r²SCAN+rVV10 run on α-cristobalite SiO2(101) with 4.9 single silanols per nm², band of the antisymmetric Si-C stretch of CH3 bonded to Si (mixed with the rock of CH3 bonded to Si; one mode per cell) at the reacting site before the step O-SiMe3* + InMe3 → O-InMe2* + SiMe4 (earlier: SiMe3(NMe2) binds at O-H and loses NMe2 as HNMe2), 1.6 nm² cell finished: mean length of the stretching bonds = 1.860 Å, Cartesian force constant between the bond's two atoms (along the bond) = 15.3 eV/Å²